Computed values

Q: What does DFT-r2SCAN give for tetragonal Zr5Zn (P4/mmm, #123) (remark: doubtful)?
A: The Drude ħω_p (c-axis component) is 3.081 eV.